DFT results

## SiOCH model surface of methylated a-SiO2 (2.8 Si-CH3/nm², 1.4 OH/nm²), reaction tBuCOOH → C5H10O2(CH3)* (in which the surface's Si-C bond parts, with what it took from the surface in brackets; tBuCOOH = pivalic acid), 1.45 nm² cell
r²SCAN+rVV10 results
remark: this method missed its lab check on barriers; one patch of a glass that a learned potential made; the slab may have a lower form
ΔE‡ (from the adsorbed state): 3.23 eV
ETS − E(separated reactants): 2.32 eV